DFT results

With PET-OMat-S (machine-learned potential), we obtain for Ta2Mo3 in R-3m a lowest optical phonon frequency at Γ (imaginary shown as negative) of 147.8 cm⁻¹. Calculations on a thin film exposing the (111) face of MoO2 (thickness ≈ 8 Å) with PBEsol+SOC (remark: doubtful) yield a calculated band gap of 0.00 eV. Calculations on Sc2BiTe in R-3m with BEEF-vdW yield a formation energy per atom of -0.84 eV per atom. Calculations on the (100) surface plane of Au2Ag3Zn6 in C2/m (thickness t = 12.5 Å) with r2SCAN meta-GGA yield a surface energy of 0.77 J/m².